First-principles data

At the PW91 level, tetragonal BaCaHf2O6 [P4/mmm] (remark: doubtful) shows a directionally averaged hole effective mass (harmonic mean) of 1.262 m_0. At the r²SCAN level, rhombohedral YAl4N5 [R-3m] shows a directionally averaged hole effective mass (harmonic mean) of 0.479 m_0. At the PW91 level, BaSrScTaO6 [P4/nmm] (remark: doubtful) shows a directionally averaged hole effective mass (harmonic mean) of 1.264 m_0. According to r²SCAN, Ba2SnTiO6 [P4/mmm] (at 8 GPa) has a directionally averaged hole effective mass (harmonic mean) of 1.082 m_0. According to LDA, rhombohedral ordered Ge0.2Si0.8C [R3m] has a directionally averaged hole effective mass (harmonic mean) of 0.603 m_0. At the r2SCAN+rVV10 level, trigonal WMo3Se2Te6 [P3m1] shows a directionally averaged hole effective mass (harmonic mean) of 0.680 m_0. At the r²SCAN level, orthorhombic SnTiO3 [Amm2] (external pressure of 5 GPa) shows a directionally averaged hole effective mass (harmonic mean) of 0.448 m_0. At the r²SCAN level, orthorhombic Ti2SiGeO8 [Immm] (+1% (001) biaxial strain) shows a directionally averaged hole effective mass (harmonic mean) of 1.666 m_0, an E_strained − E_unstrained of 4.288 meV atom⁻¹ and a mean in-plane normal stress in the tension-positive convention of 7.098 GPa. According to vdW-DF-cx, orthorhombic Rb2Au2Zr2PN3 [Fmm2] has a directionally averaged hole effective mass (harmonic mean) of 0.388 m_0. At the PBE level, a nanosheet of HfZrN2Br2 shows a directionally averaged hole effective mass (harmonic mean) of 1.430 m_0. At the PBE level, monoclinic ordered GeS0.5Se0.5 [P21/m] shows a directionally averaged hole effective mass (harmonic mean) of 0.474 m_0. At the LDA level, orthorhombic ordered Sn0.5Si0.5O2 [Cmmm] (external pressure of 3 GPa) shows a directionally averaged hole effective mass (harmonic mean) of 1.302 m_0. According to PBE, a sheet of ZnBi2Te4 (+3.6% biaxial strain in its plane) (remark: doubtful) has a directionally averaged hole effective mass (harmonic mean) of 1.538 m_0. At the TASK level, orthorhombic Zn4Te2SSe [Amm2] (external pressure of 2 GPa) shows a directionally averaged hole effective mass (harmonic mean) of 0.307 m_0. At the PBEsol+D3 level, spinel tin nitride (remark: doubtful) shows a directionally averaged hole effective mass (harmonic mean) of 0.788 m_0. According to PBE, sinoite (disilicon dinitride oxide) (remark: doubtful) has a directionally averaged hole effective mass (harmonic mean) of 2.304 m_0.